DFT results

compound	space group	case	method	result
In2WBr6	Fm-3m	-	PBEsol	volume per atom 28.4 A^3/atom
Cu₂CdGeSe₂Te₂	Fmm2	-1.6% uniaxial strain along [100]	PBEsol	N(E) within ~0.2 eV of EF 0.062 states/eV per atom; ΔE vs. the undeformed cell 1.271 meV/atom; applied uniaxial stress (σ > 0 for tension) -0.988 GPa